{"formula": "AgSnSb", "sg": "P3m1", "case": "+0.5% isotropic strain within the (0001) plane", "xc": "HSE06", "density of states within about 0.2 eV of the Fermi energy [states/eV per atom]": 0.369, "average Fermi velocity [10⁵ m/s]": 9.114}
{"formula": "W3Mo2Ru5", "sg": "P4/mmm", "xc": "OFR2", "density of states within about 0.2 eV of the Fermi energy [states/eV per atom]": 0.999}
{"formula": "Ca3ZnO", "sg": "Pm-3m", "case": "+2% (110) biaxial strain, out-of-plane dimension fixed", "xc": "r²SCAN", "density of states within about 0.2 eV of the Fermi energy [states/eV per atom]": 0.546, "E_strain [meV per atom]": 6.643, "mean in-plane normal stress in the tension-positive convention [GPa]": 2.313}
{"formula": "TaCu", "sg": "Pm-3m", "xc": "LDA", "density of states within about 0.2 eV of the Fermi energy [states/eV per atom]": 0.499}
{"formula": "AgPdSn", "sg": "F-43m", "xc": "PBEsol", "density of states within about 0.2 eV of the Fermi energy [states/eV per atom]": 0.427, "average Fermi velocity [10⁵ m/s]": 10.33, "G_H [GPa]": 8.75, "VRH-averaged elastic modulus E [GPa]": 25.56, "elastic constant C11 [GPa]": 118.3, "elastic constant C12 [GPa]": 100.6}
{"formula": "AlBi2Se4", "sg": "R-3m", "case": "cell parameters taken from InBi2Se4", "xc": "vdW-DF3-opt1", "density of states within about 0.2 eV of the Fermi energy [states/eV per atom]": 0.526}
{"formula": "TaNb4As5", "sg": "R-3m", "case": "external pressure of 6 GPa", "xc": "PBEsol", "density of states within about 0.2 eV of the Fermi energy [states/eV per atom]": 0.805}
{"formula": "Ni4BPb", "sg": "P4/mmm", "xc": "WC", "density of states within about 0.2 eV of the Fermi energy [states/eV per atom]": 0.657}
{"formula": "MgZrCo2", "sg": "Fm-3m", "xc": "LAK", "density of states within about 0.2 eV of the Fermi energy [states/eV per atom]": 0.218, "average Fermi velocity [10⁵ m/s]": 2.852}
{"formula": "TiNb4Mo", "sg": "F-43m", "case": "on the lattice of TiV4Mo", "xc": "r²SCAN", "density of states within about 0.2 eV of the Fermi energy [states/eV per atom]": 0.657, "G_H [GPa]": 76.33, "VRH-averaged elastic modulus E [GPa]": 214.7, "elastic constant C11 [GPa]": 484.4, "elastic constant C12 [GPa]": 330.8, "elastic constant C44 [GPa]": 76.01}
{"formula": "Fe5Co2Pt", "sg": "R3m", "case": "+1.5% biaxial strain in the (0001) plane", "xc": "HSE06", "density of states within about 0.2 eV of the Fermi energy [states/eV per atom]": 0.266, "near-E_F spin polarization [%]": -9.71, "largest local magnetic moment (spin contribution) [Bohr magnetons]": 3.382, "E_strain [meV per atom]": 6.107, "mean in-plane normal stress in the tension-positive convention [GPa]": 5.191}
{"formula": "CrOs3", "sg": "Pmmn", "xc": "HSE06", "density of states within about 0.2 eV of the Fermi energy [states/eV per atom]": 0.598}
{"formula": "MgSc2N", "sg": "P63/mmc", "case": "+3% (0001) biaxial strain, out-of-plane dimension fixed", "xc": "HSE06", "density of states within about 0.2 eV of the Fermi energy [states/eV per atom]": 0.702}
{"formula": "hafnium sesquioxide (Hf2O3)", "sg": "C2/m", "case": "-1.5% [010] uniaxial strain", "xc": "PBEsol", "density of states within about 0.2 eV of the Fermi energy [states/eV per atom]": 0.338, "E_strain [meV per atom]": 1.698, "stress along the uniaxial loading direction (positive for tension) [GPa]": -3.084}
{"formula": "Nb4Mn", "sg": "I4/m", "case": "on the lattice of V4Mn", "xc": "r²SCAN", "density of states within about 0.2 eV of the Fermi energy [states/eV per atom]": 0.598}
{"formula": "Ag7Cu", "sg": "Cmmm", "xc": "HISS", "density of states within about 0.2 eV of the Fermi energy [states/eV per atom]": 0.212}
{"formula": "CuSb", "sg": "P21/m", "case": "external pressure of 4 GPa", "xc": "PBEsol", "density of states within about 0.2 eV of the Fermi energy [states/eV per atom]": 0.389, "average Fermi velocity [10⁵ m/s]": 9.948}
{"formula": "FeCo2Ga4", "sg": "I4/mmm", "case": "-1.2% isotropic strain within the (001) plane", "xc": "r²SCAN", "remark": "doubtful", "density of states within about 0.2 eV of the Fermi energy [states/eV per atom]": 0.267, "near-E_F spin polarization [%]": -45.20, "largest local magnetic moment (spin contribution) [Bohr magnetons]": 1.659}
{"formula": "Sr2NiAu", "sg": "P63/mmc", "xc": "PBEsol", "density of states within about 0.2 eV of the Fermi energy [states/eV per atom]": 0.745, "G_H [GPa]": 10.44, "VRH-averaged elastic modulus E [GPa]": 27.86, "elastic constant C11 [GPa]": 65.81, "elastic constant C12 [GPa]": 37.14, "elastic constant C13 [GPa]": 11.75}
{"formula": "Zr2BiN", "sg": "P63/mmc", "xc": "TM", "density of states within about 0.2 eV of the Fermi energy [states/eV per atom]": 0.486}
{"formula": "TiVCN", "sg": "R3m", "xc": "PBEsol", "density of states within about 0.2 eV of the Fermi energy [states/eV per atom]": 0.416, "average Fermi velocity [10⁵ m/s]": 4.325}
{"formula": "BaCdPt", "sg": "P4/nmm", "case": "-1.2% biaxial strain in the (001) plane", "xc": "AM05", "density of states within about 0.2 eV of the Fermi energy [states/eV per atom]": 0.347}
{"formula": "YPd2Zn3", "sg": "P6/mmm", "case": "cell parameters taken from YPd2Al3", "xc": "PBEsol", "density of states within about 0.2 eV of the Fermi energy [states/eV per atom]": 0.586}
{"formula": "Mg5Zr4", "sg": "I4/mmm", "case": "-2% isotropic strain within the (110) plane", "xc": "PBEsol", "density of states within about 0.2 eV of the Fermi energy [states/eV per atom]": 0.736, "E_strain [meV per atom]": 5.245, "mean in-plane normal stress in the tension-positive convention [GPa]": -2.045}
{"formula": "Hg2SnSiAs4", "sg": "I-42m", "xc": "WC", "density of states within about 0.2 eV of the Fermi energy [states/eV per atom]": 0.144}
{"formula": "Fe5Ge", "sg": "P-3m1", "case": "in the ferromagnetic phase", "xc": "PBEsol", "density of states within about 0.2 eV of the Fermi energy [states/eV per atom]": 0.823, "near-E_F spin polarization [%]": -21.64, "largest local magnetic moment (spin contribution) [Bohr magnetons]": 2.367}
{"formula": "Pd6PTe2", "sg": "I4mm", "xc": "LDA", "density of states within about 0.2 eV of the Fermi energy [states/eV per atom]": 0.625}
{"formula": "Zr2CrIr2CuGa2", "sg": "P-4m2", "xc": "PBEsol", "density of states within about 0.2 eV of the Fermi energy [states/eV per atom]": 0.485, "near-E_F spin polarization [%]": -37.55, "largest local magnetic moment (spin contribution) [Bohr magnetons]": 1.731}
{"formula": "Zr2WSi2", "sg": "P4/mbm", "case": "+0.8% isotropic strain within the (001) plane", "xc": "rev-vdW-DF2", "density of states within about 0.2 eV of the Fermi energy [states/eV per atom]": 0.341, "E_strain [meV per atom]": 2.265, "mean in-plane normal stress in the tension-positive convention [GPa]": 2.673}
{"formula": "Ba3SrAu2O", "sg": "C2/m", "case": "+1% [010] uniaxial strain", "xc": "TASK", "density of states within about 0.2 eV of the Fermi energy [states/eV per atom]": 0.699}
{"formula": "Cu2NiSn", "sg": "P4/nmm", "case": "cell parameters taken from Ag2NiSn", "xc": "HSE12", "remark": "doubtful: it relaxed to a cell whose proportions differ from the given one's by over 8%", "density of states within about 0.2 eV of the Fermi energy [states/eV per atom]": 0.273}
{"formula": "YHfGe", "sg": "P4/nmm", "xc": "r2SCAN+SOC", "density of states within about 0.2 eV of the Fermi energy [states/eV per atom]": 0.657}